Calculations on BaCdBiCl [P4/nmm] with SevenNet-l3i5 (machine-learned potential) yield a bulk modulus B of 32 GPa.